Simulation summary

With DD-PBE0, we obtain for one added water molecule (whole or as two hydroxyls) in amorphous In-Ga oxide (In:Ga = 2:1) (at a site beside a void where it rests at charge 0 as two hydroxyls, with O bonded to Ga at 2.05 Å, In at 2.15 Å, In at 2.35 Å, and O bonded to Ga at 2.10 Å, In at 2.13 Å, In at 2.23 Å) (remark: a learned potential made the glass; not checked against measurements, and a related check on crystals missed; one site in one model) an E_2OH − E_molecule of -0.96 eV.